r2SCAN meta-GGA predicts that Nb6Mo5Rh [Immm] has a cell length a of 4.537 angstrom, a b lattice parameter of 6.412 angstrom, a c-axis length of 13.64 angstrom, a mass density of 9.539 g/cc, a mean NN distance of 2.771 angstrom and a minimum atomic pair distance r_min of 2.765 angstrom.

r2SCAN meta-GGA predicts that Ga on the Sn site (8-fold site) in Hf5Sn4 [P63/mcm, hexagonal] (substituted fraction x = 1/16) has a cell length a of 8.694 angstrom, a c-axis length of 5.869 angstrom, a mean dopant-site bond length (CN = 8) of 2.790 angstrom and a per-atom volume change ΔV/V0 of -1.070 %.

r2SCAN meta-GGA predicts that Nb on the Sn site in LN-type ZnSnO3 (7.14% Nb-doped) has a cell length a of 5.279 angstrom, a c-axis length of 14.06 angstrom, a mean dopant-site bond length (CN = 6) of 2.010 angstrom and a per-atom volume change ΔV/V0 of 0.605 %.

r2SCAN meta-GGA gives ZrPdAs [P31m, trigonal] a cell length a of 6.727 angstrom and a c-axis length of 3.967 angstrom.

r2SCAN meta-GGA gives Ge substituting for Pd in PdAl [P213] (1 in 16) a cell length a of 4.883 angstrom, a mean dopant-site bond length (CN = 13) of 2.841 angstrom and a per-atom volume change ΔV/V0 of 1.131 %.

r2SCAN meta-GGA predicts that ZrGaAl2 [P4/mmm, tetragonal] has a cell length a of 4.066 angstrom and a c-axis length of 4.098 angstrom.

r2SCAN meta-GGA gives As on the S site (site 1 of 3) in WSn3S5Se3 [Cm, monoclinic] (substituted fraction x = 1/10) a cell length a of 12.84 angstrom, a b lattice parameter of 7.675 angstrom, a c-axis length of 7.516 angstrom, a mean dopant-site bond length (CN = 3) of 2.645 angstrom and a per-atom volume change ΔV/V0 of 1.995 %.

HSE06 hybrid DFT gives Lu on the Sc site (site 1 of 2) in YSc4In2N7 [C2/m, monoclinic] (8.33% Lu-doped) a cell length a of 10.69 angstrom, a b lattice parameter of 3.266 angstrom, a c-axis length of 9.847 angstrom, a mean dopant-site bond length (CN = 6) of 2.322 angstrom and a per-atom volume change ΔV/V0 of 0.864 %.

HSE06 hybrid DFT gives Zn5In2Se8 [I-4m2, tetragonal] a cell length a of 8.102 angstrom, a c-axis length of 11.50 angstrom, a mass density of 5.227 g/cc, a mean NN distance of 2.466 angstrom and an average distance between Se and its 3 nearest neighbours of 2.498 angstrom.

r2SCAN meta-GGA gives Cd on the Cu site in Ag2CuVTe4 [P-42m, tetragonal] (substituted fraction x = 1/4) a cell length a of 6.359 angstrom, a c-axis length of 6.194 angstrom, a mean dopant-site bond length (CN = 4) of 2.769 angstrom and a per-atom volume change ΔV/V0 of 3.434 %.

r2SCAN meta-GGA gives Cu2ZnGeSe4 [Fmm2, orthorhombic] a cell length a of 7.889 angstrom, a b lattice parameter of 7.899 angstrom, a c-axis length of 11.19 angstrom, a mass density of 5.536 g/cc, a mean NN distance of 2.406 angstrom and an average distance between Zn and its 4 nearest neighbours of 2.478 angstrom. Experiment gives Cu2ZnGeSe4 (tetragonal stannite, I-42m) a density of 5.54 g/cm³ (calculated from X-ray cell).

r2SCAN meta-GGA gives Nb on the Ti site in TiNiGe [P4/nmm, tetragonal] (substituted fraction x = 1/8) a cell length a of 3.671 angstrom, a c-axis length of 6.227 angstrom, a mean dopant-site bond length (CN = 9) of 2.701 angstrom and a per-atom volume change ΔV/V0 of 0.446 %.

r2SCAN meta-GGA predicts that BaScAuSe3 [P21/m] has a cell length a of 8.316 angstrom, a b lattice parameter of 4.115 angstrom and a c-axis length of 9.484 angstrom.

r2SCAN meta-GGA gives Te substituting for Sb (site 1 of 2) in CsRbCd2Sb2 [P4mm] (1 in 8) a cell length a of 5.054 angstrom, a c-axis length of 8.621 angstrom, a mean dopant-site bond length (CN = 4) of 3.173 angstrom and a per-atom volume change ΔV/V0 of 1.820 %.

r2SCAN meta-GGA gives PbSnO3 [R-3] a cell length a of 5.431 angstrom and a c-axis length of 20.44 angstrom.

DFT (PBEsol) predicts that a thin (110)-oriented layer of NbCu2 (parent-cubic {100} orientation, with a thickness of about 10 Å) has a cell length a of 3.827 angstrom, a b lattice parameter of 11.00 angstrom, a mean NN distance of 2.512 angstrom and an out-of-plane distance between the outermost atoms of 7.543 angstrom.